compound  symmetry  system  theory  result
wurtzite aluminum nitride  P6$_3$mc  B$_{\mathrm{Al}}$-Y$_{\mathrm{Al}}$, charge +1, spin 1/2, about Cs symmetry, nucleus: Al with 4 N at 1.87 to 1.89 Å, 4.61 Å from the atom with the most spin, mean of 2 alike  HSE06  e²qQ/h of ²⁷Al -1.48 MHz; electric field gradient asymmetry parameter 0.45; integrated spin magnetization in the atom's Voronoi volume 0.004 electrons; p-orbital spin population in the atom's PAW sphere 0.002 electrons; d-projected spin magnetization within the atom's PAW sphere 0.001 electrons
alpha-alumina  R-3c  vanadium-on-Al substitution, charge -1, spin 3/2, about C3 symmetry, nucleus: Al with 6 O at 1.84 to 2.01 Å, 2.78 Å from the atom with the most spin, mean of 3 alike  PBEsol on HSE06 geometries  e²qQ/h of ²⁷Al 1.58 MHz; integrated spin magnetization in the atom's Voronoi volume 0.008 electrons